{"formula": "hambergite (BBe2HO4)", "xc": "HSE06", "calculated minimum direct band gap [eV]": 7.77}
{"formula": "AlCaGa2N3O", "sg": "R3m, #160", "xc": "r2SCAN", "calculated minimum direct band gap [eV]": 2.99}
{"formula": "SrHfV2O8", "sg": "C2/c", "xc": "r²SCAN+U", "calculated minimum direct band gap [eV]": 3.64}
{"formula": "MgAl2Te4", "sg": "R-3m", "xc": "HSE06", "calculated minimum direct band gap [eV]": 1.46}